Relaxed structures from a DFT study of CH2CCH adsorbed on Ir(100)

They can include metastable forms and reference structures, such as a clean host or a free molecule. Learned potentials proposed many of the starting structures, and made any amorphous part.

A slab (C3H3Ir80), relaxed in rev-vdW-DF2 with the first 48 atoms held:
86
Lattice="10.9144 0 0 0 10.9144 0 0 0 25" pbc="T T F"
Ir 0 0 6
Ir 2.729 0 6
Ir 5.457 0 6
Ir 8.186 0 6
Ir 0 2.729 6
Ir 2.729 2.729 6
Ir 5.457 2.729 6
Ir 8.186 2.729 6
Ir 0 5.457 6
Ir 2.729 5.457 6
Ir 5.457 5.457 6
Ir 8.186 5.457 6
Ir 0 8.186 6
Ir 2.729 8.186 6
Ir 5.457 8.186 6
Ir 8.186 8.186 6
Ir 1.364 1.364 7.929
Ir 4.093 1.364 7.929
Ir 6.822 1.364 7.929
Ir 9.55 1.364 7.929
Ir 1.364 4.093 7.929
Ir 4.093 4.093 7.929
Ir 6.822 4.093 7.929
Ir 9.55 4.093 7.929
Ir 1.364 6.822 7.929
Ir 4.093 6.822 7.929
Ir 6.822 6.822 7.929
Ir 9.55 6.822 7.929
Ir 1.364 9.55 7.929
Ir 4.093 9.55 7.929
Ir 6.822 9.55 7.929
Ir 9.55 9.55 7.929
Ir 0 0 9.859
Ir 2.729 0 9.859
Ir 5.457 0 9.859
Ir 8.186 0 9.859
Ir 0 2.729 9.859
Ir 2.729 2.729 9.859
Ir 5.457 2.729 9.859
Ir 8.186 2.729 9.859
Ir 0 5.457 9.859
Ir 2.729 5.457 9.859
Ir 5.457 5.457 9.859
Ir 8.186 5.457 9.859
Ir 0 8.186 9.859
Ir 2.729 8.186 9.859
Ir 5.457 8.186 9.859
Ir 8.186 8.186 9.859
Ir 1.364 1.366 11.814
Ir 4.097 1.365 11.809
Ir 6.822 1.365 11.814
Ir 9.547 1.363 11.808
Ir 1.362 4.096 11.819
Ir 4.097 4.091 11.813
Ir 6.821 4.098 11.822
Ir 9.539 4.082 11.804
Ir 1.369 6.833 11.827
Ir 4.089 6.821 11.834
Ir 6.822 6.822 11.828
Ir 9.551 6.818 11.82
Ir 4.09 9.543 11.818
Ir 6.827 9.546 11.82
Ir 9.551 9.549 11.818
Ir 1.359 9.554 11.83
Ir 2.737 0.03 13.627
Ir 5.462 0.006 13.636
Ir 8.19 0.003 13.638
Ir 10.907 0.009 13.638
Ir 2.73 2.727 13.633
Ir 5.455 2.728 13.637
Ir 8.188 2.725 13.636
Ir 10.908 2.717 13.634
Ir 8.193 5.449 13.638
Ir 5.451 5.45 13.642
Ir 5.475 8.191 13.64
Ir 8.199 8.186 13.641
Ir 10.91 5.438 13.692
Ir 2.716 5.454 13.708
Ir 10.902 8.177 13.721
Ir 2.805 8.244 13.757
C 1.312 6.057 15.167
C 1.309 7.509 15.156
C 2.211 8.361 15.862
H 1.337 5.516 16.125
H 1.908 9.377 16.117
H 2.952 7.904 16.528

A slab (C3H3Ir80), relaxed in rev-vdW-DF2 with the first 48 atoms held:
86
Lattice="10.9144 0 0 0 10.9144 0 0 0 25" pbc="T T F"
Ir 0 0 6
Ir 2.729 0 6
Ir 5.457 0 6
Ir 8.186 0 6
Ir 0 2.729 6
Ir 2.729 2.729 6
Ir 5.457 2.729 6
Ir 8.186 2.729 6
Ir 0 5.457 6
Ir 2.729 5.457 6
Ir 5.457 5.457 6
Ir 8.186 5.457 6
Ir 0 8.186 6
Ir 2.729 8.186 6
Ir 5.457 8.186 6
Ir 8.186 8.186 6
Ir 1.364 1.364 7.929
Ir 4.093 1.364 7.929
Ir 6.822 1.364 7.929
Ir 9.55 1.364 7.929
Ir 1.364 4.093 7.929
Ir 4.093 4.093 7.929
Ir 6.822 4.093 7.929
Ir 9.55 4.093 7.929
Ir 1.364 6.822 7.929
Ir 4.093 6.822 7.929
Ir 6.822 6.822 7.929
Ir 9.55 6.822 7.929
Ir 1.364 9.55 7.929
Ir 4.093 9.55 7.929
Ir 6.822 9.55 7.929
Ir 9.55 9.55 7.929
Ir 0 0 9.859
Ir 2.729 0 9.859
Ir 5.457 0 9.859
Ir 8.186 0 9.859
Ir 0 2.729 9.859
Ir 2.729 2.729 9.859
Ir 5.457 2.729 9.859
Ir 8.186 2.729 9.859
Ir 0 5.457 9.859
Ir 2.729 5.457 9.859
Ir 5.457 5.457 9.859
Ir 8.186 5.457 9.859
Ir 0 8.186 9.859
Ir 2.729 8.186 9.859
Ir 5.457 8.186 9.859
Ir 8.186 8.186 9.859
Ir 1.361 1.357 11.822
Ir 4.091 1.362 11.816
Ir 6.826 1.373 11.822
Ir 9.559 1.354 11.843
Ir 1.362 4.09 11.808
Ir 4.097 4.096 11.808
Ir 6.817 4.097 11.813
Ir 9.544 4.085 11.819
Ir 1.37 6.826 11.806
Ir 4.098 6.824 11.812
Ir 6.825 6.821 11.815
Ir 9.55 6.821 11.816
Ir 9.553 9.549 11.828
Ir 1.361 9.556 11.818
Ir 4.096 9.551 11.813
Ir 6.831 9.558 11.826
Ir 5.443 0.001 13.634
Ir 2.74 2.736 13.634
Ir 5.445 2.738 13.635
Ir 0.041 2.772 13.64
Ir 0.005 5.463 13.63
Ir 2.731 5.458 13.632
Ir 5.455 5.458 13.635
Ir 8.183 5.453 13.637
Ir 0.01 8.165 13.628
Ir 2.736 8.181 13.635
Ir 5.455 8.181 13.64
Ir 8.184 8.17 13.638
Ir 2.74 10.912 13.635
Ir 8.196 2.75 13.706
Ir 0.079 10.908 13.782
Ir 8.097 10.853 13.766
C 9.54 0.489 15.206
C 8.594 1.518 15.261
C 10.545 10.678 15.895
H 10.386 9.627 16.146
H 8.043 1.679 16.199
H 0.301 0.313 16.563
